DFT results

According to HSE06, a 2D form of ordered Sn0.5Ge0.5Se (+2% biaxial strain in its plane) (remark: doubtful) has an E_vac − E_VBM of 5.04 eV.
At the r2SCAN level, Hg2Cd5SeTe6 (Imm2) shows a formation energy of -0.48 eV/atom.
At the PBEsol level, AgInB2C2 (P-3m1) shows a mean density of states in a window of roughly ±0.2 eV centred on E_F of 0.184 states/eV per atom.
At the PBEsol level, copper shows a B_0 of 173 GPa. In experiments on it, the bulk modulus is 140 GPa (fcc).
At the PET-OMat-S (machine-learned potential) level, ordered CdSe0.75S0.25 (P-43m) (remark: without LO-TO splitting) shows a highest-frequency Γ mode without LO–TO splitting of 237 cm-1.
At the PBEsol level, PdFe2MnB2 (Cmm2) (+3% biaxial strain in the (100) plane, other dimensions held) shows a net magnetic moment μ of 0.90 μB per atom.
According to HSE06, ordered HfSe0.5Te1.5 (P3m1) has a computed bandgap energy of 0.00 eV.
According to SevenNet-l3i5 (machine-learned potential), NbVLi2O6 (P4/m) has an atomic volume of 10.9 Å³ per atom.
At the MACE-MPA-0 (machine-learned potential) level, Co2Fe4Mn (Fmm2) (remark: without LO-TO splitting) shows a highest-frequency Γ mode without LO–TO splitting of 268 cm-1.
According to r2SCAN+D3(BJ), pyrochlore silver tantalate (Fd-3m) has an electron effective mass m* of 0.45 m_0.
According to PBEsol, ordered ZnSe0.25S0.75 (P-43m) has a lowest optical phonon frequency at Γ (imaginary shown as negative) of 83.59 cm-1, a mean high-frequency relative permittivity of 6.379, an isotropically averaged refractive index n(λ → ∞) of 2.526 and a signed birefringence (n_ε − n_ω) of 0.000.
At the PET-OMat-S (machine-learned potential) level, NaCl-type magnesium selenide (remark: without LO-TO splitting) shows a highest-frequency Γ mode without LO–TO splitting of 177 cm-1.
At the r2SCAN level, Cd2HgTe3 (I-4m2) shows a computed minimum vertical band gap of 0.536 eV.
At the r2SCAN level, SnGeSi2O8 (P1) shows an a-axis length of 5.082 Å, a b lattice parameter of 6.939 Å, a unit-cell edge length c of 6.979 Å, a mass density of 2.925 g/cc, an average nearest-neighbour interatomic distance of 1.673 Å and a shortest O–neighbor distance in the first coordination shell of 1.611 Å.
According to GFN1-xTB (tight binding), SnPb4Se3Te2 (Cm) has a lowest optical phonon frequency at Γ (imaginary shown as negative) of 18.48 cm-1.
At the PET-OMat-S (machine-learned potential) level, MoCrTa2P4 (P3m1) (remark: without LO-TO splitting) shows a highest-frequency Γ mode without LO–TO splitting of 420 cm-1.
According to LDA, Ga5P2As2Sb (R3m) has a formation energy of -0.27 eV/atom.
According to r2SCAN, a 2D form of VAsCl (on the lattice of VAsBr) has a mean density of states in a window of roughly ±0.2 eV centred on E_F of 1.050 states/eV per atom, a spin polarisation in the vicinity of the Fermi level of 99.37 % and a largest local spin magnetic moment μ_spin of 1.093 μ_B.
At the GFN1-xTB (tight binding) level, TiRu3O8 (C2/m) (-3% uniaxial strain along [001]) shows an atomic volume of 10.1 Å³ per atom.
At the PBEsol level, Pt6Mo2W (C2/m) (-1.6% uniaxial strain along [001]) shows a mean density of states in a window of roughly ±0.2 eV centred on E_F of 0.549 states/eV per atom, a strain energy E_s of 6.236 meV/atom and a uniaxial stress (+ tensile, − compressive) of -8.256 GPa.
At the PET-MAD-S 1.6 (machine-learned potential) level, YIn2N3 (P-3m1) shows a lowest optical phonon frequency at Γ (imaginary shown as negative) of 104.0 cm-1.
According to PBEsol, Ga2W (P63/mmc) has a formation energy of 0.57 eV/atom.
At the PBE+D3(BJ) level, Bi2MnTe4 (R-3m) (+4.5% uniaxial strain along [11-20], other dimensions held) (remark: not the ground state) shows an average nearest-neighbour interatomic distance of 2.955 Å, a shortest Mn–neighbor distance in the first coordination shell of 2.857 Å and a longest Mn–neighbour distance in the first coordination sphere of 2.966 Å.
According to r2SCAN, VMoS4 (P-6m2) (+1% biaxial strain in the (0001) plane, other dimensions held) has a net magnetic moment μ of 0.16 μB per atom.